DFT results

Formula  Symmetry  Case  Theory  Remark  Result
WNbMo2  Fm-3m  -  r2SCAN meta-GGA  without LO-TO splitting  highest phonon wavenumber at q = 0 (without LO–TO splitting) 251 cm-1
WMoS3Se  P3m1  -1.2% biaxial strain in the (0001) plane  PBE+D3(BJ)  -  volume 17.5 Å^3/atom